DFT results

| Formula | Symmetry | Method | Result |
|---|---|---|---|
| W2Ru3Os3 | Pm | r2SCAN | electronic DOS at the Fermi energy 0.88 per eV per atom |
| Tl2Sn3S6 | C2/m | HSE06 | computed electronic band gap 0.00 eV |